DFT results

Q: What does r2SCAN give for rutile tin(IV) oxide (-3% biaxial strain in the (110) plane)?
A: The min. optical phonon freq. at Γ (imag. as negative) is 49.42 1/cm.

Q: What does r2SCAN give for cubic HfPdPb (F4̄3m)?
A: The min. optical phonon freq. at Γ (imag. as negative) is 125.9 1/cm, the average κL at room temperature is 9.675 W/(m·K) and the κl,avg (300 K, no isotope scattering) is 9.741 W/(m·K).

Task: estimate the r2SCAN result for rhombohedral In₂GaAl₂N₅ (R3m).
Answer: min. optical phonon freq. at Γ (imag. as negative) 62.85 1/cm

Task: estimate the r2SCAN result for HfSi3C4 (Amm2) (on the lattice of TiSi3C4).
Answer: min. optical phonon freq. at Γ (imag. as negative) 136.3 1/cm

Task: estimate the PET-OMat-S (machine-learned potential) result for Be2Pb2P3Sb (C2) (on the lattice of Be2Sn2P3Sb).
Answer: min. optical phonon freq. at Γ (imag. as negative) 60.77 1/cm

Task: estimate the r2SCAN result for hexagonal MnAu₅ (P6̄2m) (at 3 GPa).
Answer: min. optical phonon freq. at Γ (imag. as negative) 52.60 1/cm

Task: estimate the PBEsol result for tetragonal LaPdZnPb₂ (I4̄m2).
Answer: min. optical phonon freq. at Γ (imag. as negative) -55.68 1/cm

Q: What does PBEsol give for trigonal MgAgCl₃ (P3̄1m) (+2.4% biaxial strain in the (11-20) plane)?
A: The min. optical phonon freq. at Γ (imag. as negative) is 37.12 1/cm, the ε∞ (isotropic average) is 3.450 and the zero-frequency electronic refractive index (directional average) is 1.857.

Task: estimate the rVV10 result for cubic Ar (argon) (Pm3̄n).
Answer: min. optical phonon freq. at Γ (imag. as negative) 17.59 1/cm

Task: estimate the PET-MAD-S 1.6 (machine-learned potential) result for hexagonal Mo₄ZnGaC₂ (P6̄m2).
Answer: min. optical phonon freq. at Γ (imag. as negative) 71.81 1/cm

Task: estimate the r2SCAN result for hexagonal BaMgCd (P6̄m2).
Answer: min. optical phonon freq. at Γ (imag. as negative) 77.04 1/cm

Task: estimate the PET-MAD-S 1.6 (machine-learned potential) result for orthorhombic TaTiRu₃ (Cmcm).
Answer: min. optical phonon freq. at Γ (imag. as negative) 93.49 1/cm

Task: estimate the rev-vdW-DF2 result for Cd5S3Te2 (I-4m2).
Answer: min. optical phonon freq. at Γ (imag. as negative) 26.13 1/cm

Q: What does PBEsol give for monoclinic Sr₂Ag₃In (Cm) (at 2 GPa)?
A: The min. optical phonon freq. at Γ (imag. as negative) is 63.94 1/cm.

Task: estimate the r2SCAN result for monoclinic MgHgZnCdTe₄ (Cm) (-2% biaxial strain in the (010) plane).
Answer: min. optical phonon freq. at Γ (imag. as negative) 22.94 1/cm

Q: What does r2SCAN give for orthorhombic RePt₂ (Cmcm)?
A: The min. optical phonon freq. at Γ (imag. as negative) is 96.87 1/cm.